Simulation summary

NbN (niobium(III) nitride), (10-10) film, ~8 Å thick, outermost Nb replaced by In
functional: GGA-PBE
mean distance to the nearest neighbour: 2.195 Å
height between the outermost atoms: 8.168 Å
distance from a replaced site to the nearest atom of the rest of the film: 2.661 Å

BeGeAs2 in P3m1, (11-20) surface, 9.5 Å film
functional: GGA-PBEsol
mean distance to the nearest neighbour: 2.269 Å
distance between the film's outermost nuclei: 7.988 Å
shortest distance between two atoms: 2.170 Å